tetragonal rutile tin dioxide, (110)-plane biaxial strain: +2.4%
functional: DFT (PBEsol)
calculated smallest direct gap: 0.458 eV
expt.: SnO2 (P42/mnm): band gap 3.5 eV (n-type electrode)

tetragonal WS$_3$ (tungsten trisulfide) (P$\bar{4}$2$_1$m, #113)
functional: hybrid DFT (HSE06)
calculated smallest direct gap: 1.863 eV